Calculations on MgMn₂S₄ (I4₁/amd) with DFT (r2SCAN) yield a mean net atomic charge of Mg from Bader analysis of 1.68 e, a mean net atomic charge of Mn from Bader analysis of 1.36 e and a mean net atomic charge of S from Bader analysis of -1.10 e.
Calculations on Y₅MgAg₄ (P4/mmm) with DFT (r2SCAN) yield a mean net atomic charge of Y from Bader analysis of 1.48 e, a mean net atomic charge of Mg from Bader analysis of -0.73 e and a mean net atomic charge of Ag from Bader analysis of -1.67 e.
With r2SCAN+rVV10, we obtain for C19H14BrNO5 (P21) a mean net atomic charge of C from Bader analysis of 0.16 e, a mean net atomic charge of H from Bader analysis of 0.08 e, a mean net atomic charge of O from Bader analysis of -0.91 e, a mean net atomic charge of N from Bader analysis of 0.46 e and a mean net atomic charge of Br from Bader analysis of -0.09 e.
With DFT (r2SCAN), we obtain for ZnGa6Sn (P4/mmm) a mean net atomic charge of Zn from Bader analysis of 0.09 e, a mean net atomic charge of Ga from Bader analysis of -0.03 e and a mean net atomic charge of Sn from Bader analysis of 0.08 e.
Calculations on CrPd₉In₂ (P4/mmm) with DFT (r2SCAN) yield a mean net atomic charge of Cr from Bader analysis of 1.04 e, a mean net atomic charge of Pd from Bader analysis of -0.30 e and a mean net atomic charge of In from Bader analysis of 0.84 e.
With DFT (r2SCAN), we obtain for Fe4Pt5Ag (P4/mmm) a mean net atomic charge of Fe from Bader analysis of 0.81 e, a mean net atomic charge of Pt from Bader analysis of -0.69 e and a mean net atomic charge of Ag from Bader analysis of 0.20 e.
Calculations on Sc₃FeGa₃Sn₂ (P6̄2m) with DFT (r2SCAN) yield a mean net atomic charge of Sc from Bader analysis of 1.48 e, a mean net atomic charge of Fe from Bader analysis of -0.79 e, a mean net atomic charge of Ga from Bader analysis of -0.30 e and a mean net atomic charge of Sn from Bader analysis of -1.38 e.
Calculations on Mg₆Ni₅Rh (Cmmm) with DFT (r2SCAN) yield a mean net atomic charge of Mg from Bader analysis of 1.56 e, a mean net atomic charge of Ni from Bader analysis of -1.46 e and a mean net atomic charge of Rh from Bader analysis of -2.07 e.
Calculations on Y₆Sb₃As₂Se (C2/m) with r2SCAN+rVV10 yield a mean net atomic charge of Y from Bader analysis of 1.76 e, a mean net atomic charge of Sb from Bader analysis of -1.76 e, a mean net atomic charge of As from Bader analysis of -1.90 e and a mean net atomic charge of Se from Bader analysis of -1.51 e.
Calculations on Y3Fe6Co2Ni (R-3m) with DFT (r2SCAN) yield a mean net atomic charge of Y from Bader analysis of 1.51 e, a mean net atomic charge of Fe from Bader analysis of -0.39 e, a mean net atomic charge of Co from Bader analysis of -0.57 e and a mean net atomic charge of Ni from Bader analysis of -1.08 e.
Calculations on NaCeAgSe₃ (P2₁/m) with r2SCAN+rVV10 yield a mean net atomic charge of Na from Bader analysis of 0.87 e, a mean net atomic charge of Ag from Bader analysis of 0.17 e, a mean net atomic charge of Ce from Bader analysis of 1.82 e and a mean net atomic charge of Se from Bader analysis of -0.95 e.
Calculations on titanium niobium oxide (TiNb₂O₇) (Cm) with DFT (r2SCAN) yield a mean net atomic charge of Ti from Bader analysis of 2.35 e, a mean net atomic charge of Nb from Bader analysis of 2.89 e and a mean net atomic charge of O from Bader analysis of -1.16 e.
Calculations on stillwellite-(Ce) (CeSiBO₅) with r2SCAN+U yield a mean net atomic charge of Ce from Bader analysis of 2.28 e, a mean net atomic charge of Si from Bader analysis of 3.31 e, a mean net atomic charge of B from Bader analysis of 2.44 e and a mean net atomic charge of O from Bader analysis of -1.61 e.
Calculations on Y₂HfGe₂ (P4/mbm) with DFT (r2SCAN) yield a mean net atomic charge of Y from Bader analysis of 1.56 e, a mean net atomic charge of Hf from Bader analysis of 0.62 e and a mean net atomic charge of Ge from Bader analysis of -1.87 e.
Calculations on Y₂Cu₃Al (P6₃/mmc) with DFT (r2SCAN) yield a mean net atomic charge of Y from Bader analysis of 1.48 e, a mean net atomic charge of Cu from Bader analysis of -1.06 e and a mean net atomic charge of Al from Bader analysis of 0.22 e.
With DFT (r2SCAN), we obtain for NaTlTiO₃ (C2/c) a mean net atomic charge of Na from Bader analysis of 0.87 e, a mean net atomic charge of Tl from Bader analysis of 0.72 e, a mean net atomic charge of Ti from Bader analysis of 2.23 e and a mean net atomic charge of O from Bader analysis of -1.27 e.